| Crystal | Symmetry | Functional | Result |
|---|---|---|---|
| triclinic TlVHCl6 | #1 | r²SCAN+U+rVV10 | effective electron mass at 16° to the [110] direction 5.8 m0; effective electron mass at 14° to the [01−1] direction 14 m0; effective electron mass at 5° to the [1−1−1] direction 18 m0 |
| triclinic CaGd4O7 | #2 | r2SCAN | electron effective mass along [100] 0.93 m0; electron effective mass me* (6° off the b-axis) 1.6 m0; electron effective mass me* at 6° from the (001) normal 2.3 m0 |
| (C2H10N2)(C4H2O4) | P-1 | r²SCAN+rVV10 | effective electron mass at 11° to the [1−10] direction 2.6 m0; effective electron mass at 11° to the [11−1] direction 4.8 m0; effective electron mass at 13° to the [111] direction 6.1 m0 |
| Bi2S2BrCl | Pmm2 | r²SCAN+rVV10 | electron m* (∥ b) 0.10 m0; electron effective mass along [100] 0.93 m0; electron effective mass along c 1.8 m0 |
| triclinic RuAs3O9 | #2 | r2SCAN | me* (3° from [100]) 8.7 m0; effective electron mass at 8° to the [011] direction 22 m0 |
| triclinic NH4FeBr3 | #1 | r²SCAN+U+rVV10 | effective electron mass at 3° to the [1−10] direction 3.9 m0; effective electron mass at 10° to the [110] direction 4.8 m0 |
| trigonal SrFePtO6 | #149 | r2SCAN | effective mass of electrons in the (001) plane 2.8 m0; electron effective mass along c 12 m0 |
| orthorhombic AlTa4Te6Se2 | #44 | r²SCAN+rVV10 | electron effective mass along [100] 0.86 m0; electron m* (∥ b) 1.0 m0; electron effective mass along c 1.3 m0 |
| RbSrPS4 | P21/m | r²SCAN+rVV10 | electron m* (∥ b) 0.60 m0; me* (13° from [001]) 0.92 m0; electron eff. mass (13° off the (100) normal) 1.2 m0 |
| orthorhombic Na2CdBr2Cl2 | #65 | r²SCAN+rVV10 | electron effective mass along c 0.35 m0; electron effective mass along [100] 0.36 m0; electron m* (∥ b) 0.48 m0 |
| monoclinic Rb2(O2)F2 | #14 | r2SCAN | electron effective mass along c 7.6 m0; electron m* (∥ b) 26 m0 |
| monoclinic KAgCrO4 | #11 | r2SCAN | electron m* (∥ b) 2.2 m0; electron effective mass along [100] 2.8 m0 |
| triclinic C14H14IN3 | #2 | r²SCAN+rVV10 | effective electron mass at 18° to the [11−1] direction 1.8 m0; electron effective mass me* (17° off the b-axis) 3.7 m0; effective electron mass at 22° to the [1−11] direction 46 m0 |
| triclinic C17H16N2S | #2 | r²SCAN+rVV10 | effective electron mass at 6° to the [01−1] direction 1.6 m0; effective electron mass at 23° to the [1−1−1] direction 27 m0 |
| ZnVO3 | P-1 | r²SCAN+U | effective electron mass at 7° to the [11−1] direction 3.9 m0; effective electron mass at 19° to the [011] direction 16 m0; effective electron mass at 20° to the [1−11] direction 28 m0 |
| CuZrTiO5 | P212121 | r2SCAN | electron m* (∥ b) 4.4 m0; electron effective mass along [100] 5.3 m0; electron effective mass along c 44 m0 |
| Tl2TeI6 | P21/c | r²SCAN+rVV10 | electron m* (∥ b) 0.69 m0; me* (15° from [001]) 0.78 m0; electron eff. mass (15° off the (100) normal) 1.7 m0 |
| orthorhombic C6H8CdN10O2 | #43 | r²SCAN+rVV10 | electron effective mass along c 9.5 m0; electron m* (∥ b) 9.7 m0; electron effective mass along [100] 13 m0 |
| orthorhombic Sr3SiO | #74 | r²SCAN+rVV10 | electron m* (∥ b) 0.18 m0; electron effective mass along [100] 0.20 m0; electron effective mass along c 0.21 m0 |
| monoclinic K2PtIn2O6 | #12 | r2SCAN | me* (6° from [100]) 0.41 m0; electron m* (∥ b) 0.44 m0; electron effective mass me* at 6° from the (001) normal 0.51 m0 |
| monoclinic CdMnH2F8 | #12 | r²SCAN+U+rVV10 | electron effective mass along c 3.2 m0; electron m* (∥ b) 4.2 m0 |
| triclinic Dy2Zn(SO4)2(TeO3)2 | #2 | r2SCAN | effective electron mass at 5° to the [11−1] direction 1.2 m0; effective electron mass at 24° to the [1−11] direction 4.5 m0; effective electron mass at 4° to the [1−1−1] direction 14 m0 |
| monoclinic Li4CoMn3O8 | #12 | r²SCAN+U | electron m* (∥ b) 1.3 m0; me* (14° from [001]) 1.6 m0; electron eff. mass (14° off the (100) normal) 1.7 m0 |
| monoclinic KMgZnBr5 | #15 | r²SCAN+rVV10 | electron effective mass me* at 3° from the (001) normal 0.32 m0; electron m* (∥ b) 0.34 m0; me* (3° from [100]) 0.38 m0 |
| monoclinic Cs3RbAg2Sb2 | #6 | r²SCAN+rVV10 | electron m* (∥ b) 0.33 m0; me* (7° from [100]) 0.51 m0; electron effective mass me* at 7° from the (001) normal 0.71 m0 |
| rhombohedral LiCa3SbO6 | #167 | r2SCAN | effective mass of electrons in the (001) plane 0.47 m0; electron effective mass along c 0.47 m0 |
| CuAu-ordered Ga2SbAs | P-4m2 | r²SCAN+rVV10 | effective mass of electrons in the (001) plane 0.045 m0; electron effective mass along c 0.048 m0 |
| tetragonal HgAl2O4 | #82 | r2SCAN | effective mass of electrons in the (001) plane 0.38 m0; electron effective mass along c 0.43 m0 |
| rhombohedral CsTlO2 | #166 | r2SCAN | effective mass of electrons in the (001) plane 0.33 m0; electron effective mass along c 0.36 m0 |
| Sr5Cr2N7 | P-1 | r2SCAN | effective electron mass at 8° to the b* axis 1.5 m0; effective electron mass at 8° to the [10−1] direction 2.7 m0; effective electron mass at 19° to the [101] direction 4.1 m0 |
| rhombohedral DyH2Br | #166 | r²SCAN+rVV10 | effective mass of electrons in the (001) plane 0.73 m0; electron effective mass along c 0.98 m0 |
| monoclinic Li3OsO4 | #13 | r2SCAN | effective electron mass at 9° to the [10−1] direction 8.6 m0; electron m* (∥ b) 11 m0; effective electron mass at 9° to the [101] direction 15 m0 |